First-principles data

Q: What does CHGNet 0.3.0 (machine-learned potential) give for K2NiF4-type barium orthoplumbate?
A: The elastic stiffness c44 is 26.96 GPa, the ν_VRH is 0.334, the isotropic aggregate VP is 4.273 km/s, the polycrystalline transverse sound velocity is 2.135 km/s and the Debye temperature from elastic wave velocities is 269.7 K.

Q: What does PET-OMat-S (machine-learned potential) give for V2WHfN4 (P3m1)?
A: The elastic stiffness c44 is 199.0 GPa, the ν_VRH is 0.219, the isotropic aggregate VP is 7.358 km/s, the polycrystalline transverse sound velocity is 4.413 km/s and the Debye temperature from elastic wave velocities is 677.2 K.

Task: estimate the GFN1-xTB (tight binding) result for In3Ga2AsN6 (P3m1).
Answer: elastic stiffness c44 25.67 GPa

Task: estimate the PET-OMat-S (machine-learned potential) result for GeSi4C5 (P3m1).
Answer: elastic stiffness c44 148.4 GPa

Task: estimate the DFT-LDA result for Sn3S2Se (P-3m1).
Answer: elastic stiffness c44 56.23 GPa, ν_VRH 0.264, isotropic aggregate VP 4.417 km/s, polycrystalline transverse sound velocity 2.500 km/s and Debye temperature from elastic wave velocities 285.1 K

Q: What does PET-MAD-S 1.6 (machine-learned potential) give for Hf3TiAl2C2 (P3m1)?
A: The elastic stiffness c44 is 114.4 GPa, the ν_VRH is 0.167, the isotropic aggregate VP is 5.703 km/s, the polycrystalline transverse sound velocity is 3.607 km/s and the Debye temperature from elastic wave velocities is 471.3 K.

Task: estimate the SevenNet-0 (machine-learned potential) result for RuNi4Si10 (R-3m).
Answer: elastic stiffness c44 16.85 GPa

Task: estimate the PET-OMAD-S (machine-learned potential) result for Ti2NbW3Al10 (P4mm).
Answer: elastic stiffness c44 93.99 GPa and ν_VRH 0.322

Q: What does PET-OMat-S (machine-learned potential) give for HfNb6N7 (R-3m)?
A: The elastic stiffness c44 is 158.8 GPa, the ν_VRH is 0.342, the isotropic aggregate VP is 6.661 km/s, the polycrystalline transverse sound velocity is 3.267 km/s and the Debye temperature from elastic wave velocities is 488.8 K.

Task: estimate the MACE-MPA-0 (machine-learned potential) result for MgCoO2 (P3m1) (remark: not the ground state).
Answer: elastic stiffness c44 50.04 GPa

Task: estimate the MACE-MPA-0+D3(BJ) (machine-learned potential) result for In3GaSe2S2 (R3m).
Answer: elastic stiffness c44 11.00 GPa and ν_VRH 0.263

Task: estimate the PET-MAD-S 1.6 (machine-learned potential) result for YSc2InN4 (I-4m2).
Answer: elastic stiffness c44 135.7 GPa

Q: What does PET-OMat-S (machine-learned potential) give for SrGaNO2 (P4/mmm)?
A: The elastic stiffness c44 is 15.39 GPa, the ν_VRH is 0.356, the isotropic aggregate VP is 5.631 km/s, the polycrystalline transverse sound velocity is 2.659 km/s and the Debye temperature from elastic wave velocities is 380.0 K.

Q: What does PET-OMat-S+D3(BJ) (machine-learned potential) give for Cs4CdAsP (R3m)?
A: The elastic stiffness c44 is 5.93 GPa, the ν_VRH is 0.287, the isotropic aggregate VP is 2.359 km/s, the polycrystalline transverse sound velocity is 1.288 km/s and the Debye temperature from elastic wave velocities is 119.6 K.

Task: estimate the PET-OMAD-S (machine-learned potential) result for AuAlTe2 (R-3m).
Answer: elastic stiffness c44 32.98 GPa, ν_VRH 0.362, isotropic aggregate VP 3.658 km/s, polycrystalline transverse sound velocity 1.702 km/s and Debye temperature from elastic wave velocities 199.2 K

Q: What does PET-OMAD-S (machine-learned potential) give for TaNbN2 (P3m1)?
A: The elastic stiffness c44 is 42.54 GPa.

Q: What does DFT (PBEsol) give for InC (Fm-3m)?
A: The elastic stiffness c44 is 56.44 GPa, the ν_VRH is 0.304, the isotropic aggregate VP is 5.399 km/s, the polycrystalline transverse sound velocity is 2.864 km/s and the Debye temperature from elastic wave velocities is 399.9 K.

Task: estimate the PET-MAD-S 1.6 (machine-learned potential) result for BaCd2Sb2 (P-3m1) (on the lattice of BaCd2As2).
Answer: elastic stiffness c44 13.19 GPa and ν_VRH 0.384

Q: What does DFT-LDA give for LiNiGa2 (Fm-3m)?
A: The elastic stiffness c44 is 103.6 GPa, the ν_VRH is 0.302, the isotropic aggregate VP is 5.166 km/s, the polycrystalline transverse sound velocity is 2.751 km/s and the Debye temperature from elastic wave velocities is 400.0 K.

Task: estimate the SevenNet-0 (machine-learned potential) result for Y2ScAlO6 (P-6m2).
Answer: elastic stiffness c44 89.51 GPa, ν_VRH 0.318, isotropic aggregate VP 7.486 km/s, polycrystalline transverse sound velocity 3.866 km/s and Debye temperature from elastic wave velocities 548.0 K

Q: What does PET-MAD-S 1.6 (machine-learned potential) give for Zr4AlN3 (P63/mmc)?
A: The elastic stiffness c44 is 130.2 GPa.

Q: What does PET-OMAD-S (machine-learned potential) give for Li2PbGa (P4/mmm)?
A: The elastic stiffness c44 is 25.39 GPa, the ν_VRH is 0.286, the isotropic aggregate VP is 2.962 km/s, the polycrystalline transverse sound velocity is 1.621 km/s and the Debye temperature from elastic wave velocities is 203.5 K.

Task: estimate the PET-OMat-S (machine-learned potential) result for ZrNbO4 (P-4m2).
Answer: elastic stiffness c44 30.96 GPa

Q: What does rVV10 give for Sb2Se2Te (R-3m)?
A: The elastic stiffness c44 is 27.22 GPa.